Simulation summary

An O atom (bonded to C, and to Ta of the surface) of intact adsorbed CF3COOH on clean c-TaN(100) with a distorted structure (at a coverage of 0.65/nm²) was studied in PBEsol ΔSCF on r²SCAN+rVV10 geometries (remark: not checked against measurements; the thin slab distorts; the surface is metastable, as it has a lower form; the slab is probably too thin, so it may be 0.4 eV off), where its O 1s BE shift (after adding the work function of the surface without adsorbates, reference: O attached to C in CF₃COOH vapor) equals -4.74 eV.
Within r²SCAN ΔSCF, an O atom (neighbours Ga at 1.82 Å (which has 4 O), Ga at 1.95 Å (4 O), Zn at 1.99 Å (4 O)) in amorphous gallium zinc oxide with an atomic Ga:Zn ratio of 5:1 (defect-free, melt-quenched sample 6) (remark: not checked against measurements; a learned potential made the glass) is found to have an O 1s XPS binding energy shift vs. the mean over O atoms in the defect-free film of -0.12 eV.
Within r²SCAN ΔSCF, an O atom (neighbours Zn at 1.98 Å (which has 3 O), In at 2.05 Å (3 O), In at 2.20 Å (6 O), Zn at 2.38 Å (5 O); 2.9 Å from the defect) at an O vacancy holding one H (charge -1; as H on metal; the missing O was bonded to 1 In and 2 Zn; nearest metals Zn at 1.9 Å, Zn at 2.0 Å, In at 2.4 Å, In at 2.7 Å and Zn at 2.8 Å) in amorphous In-Ga-Zn oxide (In:Ga:Zn = 5:1:6) (remark: not checked against measurements; a learned potential made the glass; metals trap two of the electrons, and in HSE06 such forms are almost never as stable as charge +1; without the cell's charged background, about 0.2 eV higher per unit of positive charge) is found to have an O 1s XPS binding energy shift vs. the mean over O atoms in the defect-free film of -0.10 eV.
An O atom (bonded to 2 Hf at 1.94 to 1.99 Å with an angle of 107°; 2.5 Å from the defect's centre; 1.1 Å into the amorphous HfO2 from the interface) at an O vacancy (charge 0; 3.2 Å into the amorphous HfO2 from the interface) in a stack of a-HfO₂/ML-WS₂ was studied in r²SCAN ΔSCF on HSE06+D3(BJ) geometries (remark: atoms' shifts narrowly missed their lab check; one small model of the interface), where its O 1s binding energy shift relative to the average inside the defect-free amorphous HfO₂ equals -0.99 eV.
An O atom (neighbours Ga at 1.83 Å (which has 4 O), In at 2.15 Å (4 O), In at 2.15 Å (5 O); 2.47 Å from the defect) at interstitial H (charge -1; as H on metal; nearest metals In at 1.9 Å, In at 2.0 Å, In at 2.7 Å, In at 2.9 Å and In at 3.5 Å) in amorphous In-Ga-Zn oxide (In:Ga:Zn = 4:1:1) was studied in HSE06 ΔSCF on r²SCAN geometries (remark: not checked against measurements; a learned potential made the glass; usually not the lowest form at this charge; without the cell's charged background, about 0.2 eV higher per unit of positive charge), where its O 1s XPS binding energy shift vs. the mean over O atoms in the defect-free film equals -0.09 eV.
Within r²SCAN ΔSCF on HSE06 geometries, an O atom (bonded to 1 Si at 1.64 Å and 2 Hf at 2.17 to 2.27 Å; 2.1 Å from the defect's centre; 0.1 Å into the monoclinic HfO2 from the interface) at an O vacancy (charge +2; 0.7 Å into the monoclinic HfO2 from the interface) in a stack of monoclinic HfO2(001) on amorphous SiO2 (remark: atoms' shifts narrowly missed their lab check; one small model of the interface) is found to have a defect-induced shift in the O 1s binding energy of the same atom of 1.36 eV.
Within LAK ΔSCF on r²SCAN geometries, a hydroxyl's O at interstitial H (charge -1; with two electrons trapped on metals) in amorphous gallium zinc oxide with an atomic Ga:Zn ratio of 1:2 (remark: a learned potential made the glass; without the cell's charged background, about 0.2 eV higher per unit of positive charge; some sites may ionize in a larger cell; some sites aren't minima in HSE06; most sites include a lasting rearrangement of the glass; most sites are probably less stable than at charge +1) is found to have an O 1s core-level shift (CLS) averaged over 32 sites and referenced to the mean O binding energy in the defect-free film of 1.13 eV, a lowest of 32 site-resolved oxygen 1s binding-energy shifts, with the oxygen mean in the defect-free film taken as zero of 0.09 eV, an O 1s binding energy minus its mean over O atoms in the defect-free film, highest of 32 sites of 2.47 eV, a mean shift in O 1s core-electron binding energy (ΔCEBE) across the 3 sites whose first coordination shell is 2 Ga, measured from the O average in the defect-free film of 1.41 eV, a ΔBE(O 1s) vs. the defect-free film's O mean, avg. of the 5 sites bonded to 1 Ga + 1 Zn of 1.35 eV and a ΔBE(O 1s) vs. the defect-free film's O mean, avg. of the 10 sites bonded to 1 Ga + 2 Zn of 1.32 eV.
An O atom (in ClOS; bonded to S, and to Hf of the surface) of reacted SOCl2 (split into ClOS (on Hf and O) and Cl (on Hf)) on bare monoclinic HfO2(-111) (coverage 0.76 per nm²) was studied in HSE06 ΔSCF on r²SCAN+rVV10 geometries (remark: not checked against measurements; other products may be lower), where its O 1s binding energy shift relative to O bonded to S in gas-phase SOCl₂ equals -1.16 eV.
The O atom (of those within 4 Å) whose 1s level changes most at an O vacancy (charge +2) in amorphous indium gallium zinc oxide with an atomic ratio of In:Ga:Zn = 3:2:1 was studied in LAK ΔSCF on r²SCAN geometries (remark: not checked against measurements; a learned potential made the glass; without the cell's charged background, about 0.2 eV higher per unit of positive charge; some sites aren't minima in HSE06; some sites include a lasting rearrangement of the glass), where its O 1s core-level shift (CLS) averaged over 36 sites and referenced to the mean O binding energy in the defect-free film equals 0.39 eV, its lowest of 36 site-resolved oxygen 1s binding-energy shifts, with the oxygen mean in the defect-free film taken as zero equals -0.65 eV, its O 1s binding energy minus its mean over O atoms in the defect-free film, highest of 36 sites equals 1.48 eV, its ΔBE(O 1s) vs. the defect-free film's O mean, avg. of the 4 sites bonded to 2 In + 1 Ga equals 0.21 eV, its average O 1s chemical shift for oxygen bonded to 2 In, 1 Ga and 1 Zn (5 sites, relative to the mean oxygen binding energy in the defect-free film) equals 0.63 eV and its mean shift in O 1s core-electron binding energy (ΔCEBE) across the 3 sites whose first coordination shell is 3 In, measured from the O average in the defect-free film equals 0.14 eV.
Within r²SCAN ΔSCF on HSE06 geometries, an O atom (bonded to 1 H at 1.00 Å and 1 Si at 1.61 Å with an angle of 112°; bonded to the added H; 2.0 Å into the amorphous SiO2 from the interface) at interstitial H (charge -1; 1.2 Å into the amorphous SiO2 from the interface) in a stack of SiO₂/4H-SiC(11̄00) interface (remark: atoms' shifts narrowly missed their lab check; one small model of the interface; its carriers may lie in a trap of the stack's own; the H stays a proton, with its electrons on the stack's own atoms) is found to have an O 1s binding energy shift relative to the average inside the defect-free amorphous SiO₂ of -2.21 eV.
Within HSE06 ΔSCF on HSE06+D3(BJ) geometries, an O atom (bonded to 3 Hf at 1.97 to 2.20 Å; 2.1 Å from the defect's centre; 3.3 Å into the amorphous HfO2 from the interface) at an O vacancy (charge 0; 4.2 Å into the amorphous HfO2 from the interface) in a stack of a-HfO₂/ML-MoS₂ (remark: atoms' shifts narrowly missed their lab check; one small model of the interface) is found to have an O 1s binding energy shift relative to the average inside the defect-free amorphous HfO₂ of 0.15 eV.
Within r²SCAN ΔSCF, an O atom (neighbours Ga at 1.90 Å (which has 4 O), Zn at 1.92 Å (4 O), Ga at 1.95 Å (5 O), Zn at 2.40 Å (4 O); 2.44 Å from the defect) at interstitial H (charge -1; as H on metal; nearest metals Ga at 1.7 Å, Zn at 1.9 Å, Zn at 2.6 Å, Ga at 3.1 Å and Ga at 3.3 Å) in amorphous indium gallium zinc oxide with an atomic ratio of In:Ga:Zn = 1:4:1 (remark: not checked against measurements; a learned potential made the glass; usually not the lowest form at this charge; without the cell's charged background, about 0.2 eV higher per unit of positive charge) is found to have an O 1s XPS binding energy shift vs. the mean over O atoms in the defect-free film of -0.50 eV.
Within r²SCAN ΔSCF, an O atom (neighbours Ga at 1.90 Å (which has 5 O), In at 2.01 Å (4 O), In at 2.03 Å (5 O); 2.67 Å from the defect) at an O vacancy (charge 0; the missing O was bonded to 4 In; nearest metals In at 1.9 Å, In at 2.3 Å, In at 2.6 Å, In at 2.6 Å and In at 2.8 Å) in amorphous indium gallium zinc oxide with an atomic ratio of In:Ga:Zn = 3:1:1 (remark: not checked against measurements; a learned potential made the glass; it may ionize in a larger cell) is found to have an O 1s XPS binding energy shift vs. the mean over O atoms in the defect-free film of -0.09 eV.
An O atom (of a hydroxyl; neighbours Zn at 1.94 Å (which has 4 O), Zn at 2.08 Å (4 O), Zn at 2.20 Å (4 O); H at 0.968 Å; 0.97 Å from the defect) at interstitial H (charge +1; as a hydroxyl; nearest metals Zn at 2.3 Å, Zn at 2.4 Å, Zn at 2.4 Å, Zn at 2.6 Å and Ga at 3.6 Å) in amorphous gallium zinc oxide with an atomic Ga:Zn ratio of 1:1 was studied in LAK ΔSCF on r²SCAN geometries (remark: a learned potential made the glass; without the cell's charged background, about 0.2 eV higher per unit of positive charge), where its O 1s XPS binding energy shift vs. the mean over O atoms in the defect-free film equals 1.83 eV.
An O atom (bonded to S, and to Si of the surface; one of 2 alike) of intact adsorbed SO2 on clean (010) face of orthorhombic NiSi (Pnma, shortest axis b) (at a coverage of 0.89/nm²) was studied in PBEsol ΔSCF on r²SCAN+rVV10 geometries (remark: not checked against measurements; the thin slab distorts; the surface is metastable, as it has a lower form), where its O 1s BE shift (after adding the work function of the surface without adsorbates, reference: O attached to S in SO₂ vapor) equals -3.50 eV.
Within LAK ΔSCF on r²SCAN geometries, an O atom (bonded to 3 Hf at 2.02 to 2.26 Å; 2.4 Å from the defect's centre; 4.5 Å into the monoclinic HfO2(010) from the electrode's outer plane) at an O vacancy (4.4 Å into the monoclinic HfO2(010) from the electrode's outer plane) in a stack of TiN(001)/m-HfO₂(010)/TiN(001) stack (remark: atoms' shifts narrowly missed their lab check; one small model of the interface; the stack has a lower, rebuilt form) is found to have a defect-induced shift in the O 1s binding energy of the same atom of 0.26 eV.